Computed values

[DFT-r2SCAN] amorphous GaZnO_x (Ga/Zn = 2/1), O atom (bonded to 1 Ga and 2 Zn; 2.53 Å from the defect) at an O vacancy (charge 0; the missing O was bonded to 2 Ga and 1 Zn; nearest metals Ga at 1.4 Å, Ga at 1.7 Å, Zn at 2.3 Å, Ga at 3.1 Å and Ga at 3.1 Å) (remark: such values missed their lab check; a learned potential made the glass): quadrupole coupling C_Q of ¹⁷O = 3.83 MHz, field-gradient asymmetry η = 0.78
[LAK on r2SCAN geometries] amorphous InZnO_x (In/Zn = 1/2), O atom (bonded to 2 In and 2 Zn; 2.97 Å from the defect) at an O vacancy (charge +2; the missing O was bonded to 2 In and 2 Zn; nearest metals Zn at 2.1 Å, Zn at 2.3 Å, In at 2.4 Å, In at 2.4 Å and Zn at 2.8 Å) (remark: such values missed their lab check; a learned potential made the glass; includes a lasting rearrangement of the glass): quadrupole coupling C_Q of ¹⁷O = -2.18 MHz
[LAK on r2SCAN geometries] a-In–Ga–Zn–O with cation ratio In:Ga:Zn = 2:3:1, O atom (bonded to 2 Ga and 1 Zn; 2.48 Å from the defect) at interstitial H (charge -1; as H on metal; nearest metals Ga at 1.7 Å, In at 2.2 Å, Ga at 2.8 Å, Zn at 2.9 Å and In at 3.0 Å) (remark: such values missed their lab check; a learned potential made the glass; usually not the lowest form at this charge; includes a lasting rearrangement of the glass): quadrupole coupling C_Q of ¹⁷O = 4.61 MHz
[LAK on r2SCAN geometries] amorphous InGaO_x (In/Ga = 2/1), O atom (bonded to 3 In and 1 Ga; 3.82 Å from the defect) at an O vacancy (charge 0; the missing O was bonded to 3 In; nearest metals In at 1.7 Å, In at 2.0 Å, In at 2.2 Å, In at 3.2 Å and In at 3.3 Å) (remark: such values missed their lab check; a learned potential made the glass): quadrupole coupling C_Q of ¹⁷O = 1.78 MHz
[HSE06 on r2SCAN geometries] a-In–Ga–Zn–O with cation ratio In:Ga:Zn = 2:1:3, O atom (bonded to 2 In, 1 Ga and 1 Zn; to 2 In, 1 Ga and 2 Zn without the defect; 2.77 Å from the defect) at an O vacancy holding one H (charge -1; as H on metal; the missing O was bonded to 1 In and 2 Zn; nearest metals Zn at 1.2 Å, In at 1.8 Å, Zn at 2.0 Å, Zn at 3.2 Å and Zn at 3.3 Å) (remark: such values missed their lab check; a learned potential made the glass; it may ionize in a larger cell; metals trap two of the electrons, and in HSE06 such forms are almost never as stable as charge +1): quadrupole coupling C_Q of ¹⁷O = -1.31 MHz
[HSE06 on r2SCAN geometries] amorphous In-Ga-Zn oxide (In:Ga:Zn = 1:2:1), O atom (bonded to 1 In and 2 Ga; 3.58 Å from the defect) at interstitial H (charge -1; as H on metal; nearest metals Ga at 1.6 Å, Ga at 2.7 Å, Zn at 2.7 Å, Zn at 3.0 Å and Zn at 3.3 Å) (remark: such values missed their lab check; a learned potential made the glass; usually not the lowest form at this charge): quadrupole coupling C_Q of ¹⁷O = 5.29 MHz
[HSE06 on r2SCAN geometries] a-In–Ga–Zn–O with cation ratio In:Ga:Zn = 4:1:1, O atom (bonded to 2 In and 1 Ga; 1.74 Å from the defect) at interstitial H (charge +1; as a hydroxyl; nearest metals Ga at 2.7 Å, Ga at 2.7 Å, In at 2.8 Å, In at 2.8 Å and In at 3.0 Å) (remark: such values missed their lab check; a learned potential made the glass): quadrupole coupling C_Q of ¹⁷O = 3.99 MHz
[HSE06 on r2SCAN geometries] amorphous GaZnO_x (Ga/Zn = 1/1), O atom (of a hydroxyl; neighbours Zn at 1.88 Å (which has 4 O), Zn at 1.98 Å (4 O); H at 0.986 Å; 0.99 Å from the defect) at interstitial H (charge -1; as a hydroxyl; nearest metals Zn at 2.2 Å, Zn at 2.4 Å, Ga at 2.5 Å, Ga at 3.0 Å and Ga at 3.0 Å) (remark: such values missed their lab check; a learned potential made the glass; metals trap two of the electrons; includes a lasting rearrangement of the glass): quadrupole coupling C_Q of ¹⁷O = 6.86 MHz, field-gradient asymmetry η = 0.29
[LAK on r2SCAN geometries] In₂O₃ (amorphous), O atom (bonded to 3 In at 2.14 to 2.15 Å), non-defective cell, melt-quench realization 7 (remark: such values missed their lab check; a learned potential made the glass; the sign means little, as η is near 1): quadrupole coupling C_Q of ¹⁷O = 2.99 MHz
[DFT-r2SCAN] a-In–Ga–Zn–O with cation ratio In:Ga:Zn = 1:4:1, O atom (bonded to 1 In, 1 Ga and 1 Zn; 3.54 Å from the defect) at an O vacancy holding one H (charge +1; as H on metal; the missing O was bonded to 1 In, 1 Ga and 1 Zn; nearest metals Ga at 2.1 Å, Zn at 2.1 Å, In at 2.7 Å, Ga at 2.7 Å and Zn at 3.1 Å) (remark: such values missed their lab check; a learned potential made the glass; the sign means little, as η is near 1): quadrupole coupling C_Q of ¹⁷O = 5.24 MHz, field-gradient asymmetry η = 0.99
[HSE06 on r2SCAN geometries] amorphous In-Ga oxide (In:Ga = 1:2), O atom (neighbours Ga at 1.92 Å (which has 4 O), Ga at 1.95 Å (4 O), Ga at 2.03 Å (5 O), In at 2.59 Å (6 O); 3.77 Å from the defect) at interstitial H (charge -1; as H on metal; nearest metals Ga at 1.5 Å, In at 2.7 Å, Ga at 2.8 Å, Ga at 3.5 Å and Ga at 3.6 Å) (remark: such values missed their lab check; a learned potential made the glass; usually not the lowest form at this charge; includes a lasting rearrangement of the glass): quadrupole coupling C_Q of ¹⁷O = 4.06 MHz, field-gradient asymmetry η = 0.57
[r2SCAN with semicore states] amorphous Ga-Zn oxide (Ga:Zn = 1:2), O atom (bonded to 4 Zn at 1.94 to 1.99 Å), defect-free, quenched sample 7 (remark: such values missed their lab check; a learned potential made the glass): quadrupole coupling C_Q of ¹⁷O = 1.28 MHz
[HSE06 on r2SCAN geometries] amorphous InZnO_x (In/Zn = 1/1), O atom (bonded to 3 In and 1 Zn; to 4 In and 1 Zn without the defect; 3.37 Å from the defect) at an O vacancy (charge +2; the missing O was bonded to 3 In and 1 Zn; nearest metals In at 2.0 Å, Zn at 2.2 Å, In at 2.4 Å, In at 2.5 Å and In at 3.5 Å) (remark: such values missed their lab check; a learned potential made the glass): quadrupole coupling C_Q of ¹⁷O = -2.58 MHz
[DFT-r2SCAN] amorphous In-Ga-Zn oxide (In:Ga:Zn = 10:1:1), O atom (bonded to 3 In; 3.19 Å from the defect) at an O vacancy (charge 0; the missing O was bonded to 3 In and 1 Ga; nearest metals Ga at 1.7 Å, In at 1.9 Å, In at 2.4 Å, In at 2.9 Å and In at 3.5 Å) (remark: such values missed their lab check; a learned potential made the glass): quadrupole coupling C_Q of ¹⁷O = 5.97 MHz, field-gradient asymmetry η = 0.22
[r2SCAN with semicore states] amorphous GaZnO_x (Ga/Zn = 5/1), O atom (bonded to 2 Ga and 2 Zn at 1.84 to 2.10 Å), non-defective cell, melt-quench realization 3 (remark: such values missed their lab check; a learned potential made the glass; the sign means little, as η is near 1): quadrupole coupling C_Q of ¹⁷O = -3.45 MHz
[HSE06 on r2SCAN geometries] a-In–Ga–Zn–O with cation ratio In:Ga:Zn = 1:1:2, O atom (bonded to 1 In and 3 Zn; 2.95 Å from the defect) at interstitial H (charge -1; as H on metal; nearest metals Zn at 1.8 Å, Zn at 1.8 Å, Zn at 2.5 Å, Zn at 2.7 Å and In at 3.0 Å) (remark: such values missed their lab check; a learned potential made the glass; usually not the lowest form at this charge): quadrupole coupling C_Q of ¹⁷O = 3.20 MHz
[DFT-r2SCAN] amorphous InZnO_x (In/Zn = 5/1), O atom (bonded to 3 In and 1 Zn; 2.42 Å from the defect) at an O vacancy holding two H (charge +2; as one H on metal and a hydroxyl; the missing O was bonded to 3 In; nearest metals In at 1.9 Å, In at 2.2 Å, In at 2.7 Å, In at 3.1 Å and In at 3.3 Å) (remark: such values missed their lab check; a learned potential made the glass): quadrupole coupling C_Q of ¹⁷O = 3.52 MHz, field-gradient asymmetry η = 0.24
[HSE06 on r2SCAN geometries] amorphous In-Ga-Zn oxide (In:Ga:Zn = 3:1:2), O atom (bonded to 1 In, 2 Ga and 1 Zn; 3.89 Å from the defect) at interstitial H (charge +1; as a hydroxyl; nearest metals In at 2.5 Å, Ga at 2.5 Å, In at 2.6 Å, In at 2.7 Å and Zn at 2.8 Å) (remark: such values missed their lab check; a learned potential made the glass): quadrupole coupling C_Q of ¹⁷O = 3.11 MHz
[LAK on r2SCAN geometries] amorphous In-Ga-Zn oxide (In:Ga:Zn = 5:1:3), O atom (of a hydroxyl; neighbours Zn at 2.04 Å (which has 4 O), Zn at 2.04 Å (4 O), In at 2.26 Å (6 O); H at 0.978 Å; 0.98 Å from the defect) at interstitial H (charge -1; as a hydroxyl; nearest metals Zn at 2.6 Å, In at 2.6 Å, Ga at 2.6 Å, Zn at 2.6 Å and Ga at 2.7 Å) (remark: such values missed their lab check; a learned potential made the glass; it may ionize in a larger cell; metals trap two of the electrons, and in HSE06 such forms are almost never as stable as charge +1; includes a lasting rearrangement of the glass): quadrupole coupling C_Q of ¹⁷O = -5.87 MHz, field-gradient asymmetry η = 0.44
[LAK on r2SCAN geometries] amorphous In-Zn oxide (In:Zn = 2:1), O atom (bonded to 3 In; 3.11 Å from the defect) at an O vacancy holding one H (charge +1; as H on metal; the missing O was bonded to 3 In and 1 Zn; nearest metals In at 2.1 Å, In at 2.2 Å, In at 2.5 Å, Zn at 2.7 Å and In at 3.6 Å) (remark: such values missed their lab check; a learned potential made the glass; includes a lasting rearrangement of the glass): quadrupole coupling C_Q of ¹⁷O = 3.72 MHz
[DFT-r2SCAN] a-In–Ga–Zn–O with cation ratio In:Ga:Zn = 1:3:6, O atom (bonded to 1 In, 1 Ga and 2 Zn; 3.70 Å from the defect) at an O vacancy (charge 0; the missing O was bonded to 1 Ga and 3 Zn; nearest metals Zn at 1.7 Å, Zn at 1.7 Å, Zn at 1.9 Å, Ga at 2.1 Å and Ga at 3.3 Å) (remark: such values missed their lab check; a learned potential made the glass): quadrupole coupling C_Q of ¹⁷O = 3.07 MHz, field-gradient asymmetry η = 0.57
[LAK on r2SCAN geometries] amorphous InGaZnO4 (cooled at 270 K/ps), O atom (bonded to 1 In and 2 Ga; 3.33 Å from the defect) at an O vacancy with one H 4.6 Å away (charge +1; as H on metal; the missing O was bonded to 1 In and 3 Zn; the metals nearest to the vacant site are Zn at 1.9 Å, Zn at 2.3 Å, In at 2.6 Å, Zn at 2.9 Å and Ga at 3.2 Å) (remark: such values missed their lab check; a learned potential made the glass; includes a lasting rearrangement of the glass): quadrupole coupling C_Q of ¹⁷O = 4.58 MHz
[HSE06 on r2SCAN geometries] a-In–Ga–Zn–O with cation ratio In:Ga:Zn = 3:2:1, O atom (bonded to 3 In and 1 Zn; to 4 In and 1 Zn without the defect; 3.22 Å from the defect) at an O vacancy holding two H (charge 0; as two H on metals; the missing O was bonded to 2 In, 1 Ga and 1 Zn; nearest metals Zn at 1.7 Å, Ga at 2.0 Å, In at 2.8 Å, In at 2.8 Å and In at 3.2 Å) (remark: such values missed their lab check; a learned potential made the glass; includes a lasting rearrangement of the glass): quadrupole coupling C_Q of ¹⁷O = -2.33 MHz
[DFT-r2SCAN] amorphous InGaO_x (In/Ga = 1/1), O atom (bonded to 2 In and 2 Ga; 2.69 Å from the defect) at an O vacancy holding one H (charge -1; as H on metal; the missing O was bonded to 1 In and 3 Ga; nearest metals In at 1.5 Å, Ga at 1.7 Å, Ga at 2.1 Å, Ga at 2.7 Å and Ga at 3.0 Å) (remark: such values missed their lab check; a learned potential made the glass; metals trap two of the electrons, and in HSE06 such forms are almost never as stable as charge +1; includes a lasting rearrangement of the glass): quadrupole coupling C_Q of ¹⁷O = -3.08 MHz, field-gradient asymmetry η = 0.15